DFT results

transition-state theory on PBEsol with r2SCAN+rVV10's prefactor predicts that a single Ag atom adsorbed on Al(100) (remark: the same calculation in r2SCAN+rVV10 missed its lab check on barriers; the prefactor is assumed, and may be tenfold off) has an exchange frequency per pathway with a surface atom at 25 °C of 520000 s⁻¹, an exchange frequency per pathway with a surface atom at 100 °C of 1.2e+07 s⁻¹, an exchange frequency per pathway with a surface atom at 250 °C of 4.2e+08 s⁻¹ and an exchange frequency per pathway with a surface atom at 400 °C of 3e+09 s⁻¹.